Computed values

Within GGA-PBEsol, tetragonal BaLi2Se2 [I4/mmm] is found to have a mean long-wavelength refractive index of 2.431.
Within PBEsol+DMFT, orthorhombic ordered Hf1.5Ti0.5CN [Pmm2] is found to have a largest long-lived d-shell local moment in the paramagnetic state of 0.083 μB, an instantaneous d-shell moment (maximum over sites) of 1.499 μB and a quasi-particle mass in units of the bare band mass of 1.067.
monoclinic SrPb2O2Br2 [C2/m] was studied in r²SCAN+rVV10, where its enthalpy of formation equals -1.86 eV/atom.
hexagonal LaCu2Zn3 [P6/mmm] was studied in SOGGA, where its mean atomic volume equals 16.2 A^3/atom.